Formula & Space group & Functional & Lattice parameter a [angstrom] & c-axis lattice parameter [angstrom] & Crystallographic density D_x [g/cm³] & Mean NN distance [angstrom] & d_min(O–first shell) [angstrom] & Maximum distance from O to its first-shell neighbors [angstrom] & measured \\
\hline
hexagonal yttrium oxide & P-3m1 & HSE & 3.644 & 5.840 & 5.583 & 2.263 & 2.189 & 2.560 & Y2O3 (Ia-3): density = 5.01 g/cm³ (theoretical density) \\